Calculated properties

| Crystal | System | Method | Remark | 0/-2 CTL referenced to the VBM of amorphous SiO2 [eV] | CTL (0/-2) depth below the a-SiO2 CBM [eV] |
|---|---|---|---|---|---|
| an O vacancy near the interface of orthorhombic Hf0.5Zr0.5O2(100) on amorphous SiO2 | 1.8 Å into the orthorhombic Hf0.5Zr0.5O2 from interface 2, at a site bonded to 1 Hf + 2 Zr | HSE | one site in one model; this method missed its lab check | 5.39 | 2.08 |